We ran r2SCAN molecular dynamics on a recoiling Al atom in AlSb (space group F-43m) (bonded to 4 Sb, 144-atom cell at 0 K, kicked along [-1 0.15 0.55], 46° from pointing at a bonded neighbour, on a line that passes 1.2 Å from the Sb atom 5.0 Å ahead, one trajectory after a recoil of 20.6 eV) and found that its distance of the struck atom from its site (at 36.29 fs) is 3.57 Å, its distance of the struck atom from its site (at 54.05 fs) is 3.55 Å, its distance of the struck atom from its site (at 82.38 fs) is 3.28 Å, its distance of the struck atom from its site (at 122.63 fs) is 2.59 Å, its distance of the struck atom from its site (at 182.13 fs) is 2.77 Å and its distance of the struck atom from its site (at 274.01 fs) is 3.85 Å.